AsMg2Na2Sb in #99 (1 + 1 superlattice) was studied in r2SCAN+rVV10, where its calculated band gap equals 1.24 eV.

KLiMgS2 in #119 was studied in TPSSh, where its calculated band gap equals 4.11 eV.

WPt3Cu2 in P4/mmm was studied in HSE06, where its calculated band gap equals 0.00 eV.

Ra2S3Sr in #71 was studied in r2SCAN+rVV10, where its calculated band gap equals 2.65 eV.